First-principles data

Within r2SCAN, KTiO2 [R-3m] (remark: the magnetic order is undecided) is found to have a largest atomic moment of 0.67 μB, a magnetisation of 0.00 T, a size of the spin polarisation at Fermi level of 0.00 % and a lead of parallel spins over the best other order of -4 meV per magnetic atom.

KMo2O4 [P-1] was studied in HSE06, where its volume equals 13.3 Å³ per atom.

Within Ziman's formula (on r²SCAN's electron-phonon coupling, with PBEsol's spin-orbit correction), RhPd2Sn4 [R-3m] (spin-orbit: if heavy) is found to have a rise of the phonon-limited resistivity with temperature at 300 K in r2SCAN, with any correction for spin-orbit coupling of 0.346 % per K.

K2IrTaO6 [Fm-3m] was studied in r2SCAN, where its shear modulus equals 124 GPa and its Young's modulus equals 309 GPa.

MgCrV(PO4)2F2 [P-1] was studied in r²SCAN+U, where its volume equals 11.6 Å³ per atom.

Within r²SCAN+rVV10, TlGaO2 [R32] is found to have a shear modulus of 24 GPa and a Young's modulus of 66 GPa.

Li5Ag3Ti4O12 [C2/m] was studied in HSE06 (remark: without LO-TO splitting), where its top optical phonon equals 748 cm⁻¹.

Within PBEsol, the (100) HfTi2Nb3 surface [Cmmm] is found to have a surface energy of 2.02 J/m².

the (310) InTe3 surface [Im-3m] was studied in r²SCAN+rVV10, where its surface energy equals 0.36 J/m².

YCuS2 [P3m1] was studied in r2SCAN, where its density equals 4.44 g/cm³, its energy above competing phases equals 5 meV/atom and its cohesive energy equals 5.08 eV/atom.

Within MPB, on r²SCAN with the gap of HSE06, AlSi4C4N [R3m] is found to have a shortest wavelength at which a waveguide's dispersion is anomalous of 505 nm.

In experiments on GeTe (R3m), the optical gap is 0.8 eV (crystalline, approximate absorption edge, probably Burstein-shifted above the true gap). Within HSE06, germanium telluride [P213] is found to have a calculated band gap of 1.11 eV.